one-shot HSE06 on r²SCAN+rVV10 orbitals and geometries run on slab model of the monoclinic Hf0.5Zr0.5O2 (001) surface (P21/c, free-standing, 4 cation layers), cations ordered in alternating Hf and Zr planes, 2 H2O per surface, in-plane cell area 27 Å² (remark: not checked against measurements; sensitive to the arrangement of H; the k-mesh can miss a band edge) finished: electron affinity (from the bulk band edge, face with the higher vacuum level) = 1.65 eV, electron affinity (from the bulk band edge, face with the lower vacuum level) = 1.47 eV
r²SCAN+rVV10 run on unsupported (011) nanosheet comprising 7 cationic layers of antipolar Pbca-ZrO2, indices based on a 10.1 × 5.3 × 5.1 Å unit cell, bare surfaces (remark: not checked against measurements; the k-mesh can miss a band edge) finished: electron affinity (from the bulk band edge, mean of both faces) = 2.56 eV
r²SCAN+rVV10 run on Pca2_1 HfO2 (011) slab in vacuum (8 cation layers), P ∥ c, 2 H2O(ads) per face and 1 H⁺ transferred (+ face → − face) per 37 Å² cell (remark: not checked against measurements; sensitive to the arrangement of H; the k-mesh can miss a band edge) finished: electron affinity (from the bulk band edge, polarization's positive face) = 2.44 eV, electron affinity (from the bulk band edge, polarization's negative face) = 1.06 eV
one-shot HSE06 on r²SCAN+rVV10 orbitals and geometries run on anatase TiO2 (112) (bulk I41/amd, free-standing slab, 6 cation layers), 3 H2O adsorbed on each surface per 29 Å² cell (remark: not checked against measurements; some molecules are loosely bound and turn easily; sensitive to the arrangement of H; one-shot gaps come out too wide in this compound; the k-mesh can miss a band edge) finished: electron affinity (from the bulk band edge, mean of both faces) = 3.71 eV